First-principles data

Compound	System	Functional	Remark	log10 k (k in s⁻¹) at 200 °C	log10 k (k in s⁻¹) at 300 °C	log10 k (k in s⁻¹) at 400 °C
inward hopping of S at the Ru (10-11) facet	1.5 sulfur atoms per square nanometre, from its most stable site on the surface to its most stable site 2.15 to 4.3 Å down	BEEF-vdW + harmonic transition-state theory on rescaled rev-vdW-DF2 geometries and vibrations	not checked against measurements; the saddle leads to a state with a displaced host atom	-48.2	-37.6	-30.1
outward oxygen transport at the (100)-oriented tungsten surface	1.2 O atoms/nm², from the lowest-energy site at a depth of 2.15–4.3 Å to the lowest-energy site within 2.15 Å below the surface	RPBE + harmonic transition-state theory on rescaled rev-vdW-DF2 geometries and vibrations	the same calculation in rev-vdW-DF2 missed its lab check	12.0	12.1	12.3